DFT results

With r2SCAN on HSE06 geometries, we obtain for an In–Nb defect pair (InHf–NbHf) in baddeleyite-type HfO2 (charge -1, spin 1/2, about C1 symmetry, nucleus: Hf with 7 O at 2.05 to 2.25 Å, 3.4 Å from the atom with the most spin) (remark: hardly checked against measurements for such a metal; the isotropic part lacks core polarization) an isotropic hyperfine coupling constant of ¹⁷⁷Hf of 4.06 MHz and a ¹⁷⁷Hf anisotropic hyperfine parameter b (A∥ = a + 2b) of 0.51 MHz.